compound, method, "shortest C-Rh distance (adsorbate C, surface Rh) [angstrom]", longest C-C bond length in the adsorbate [angstrom]
cyclo[CCCH2CHCHCHCH2CH](ads) on Rh(211), rev-vdW-DF2, 2.00, 1.53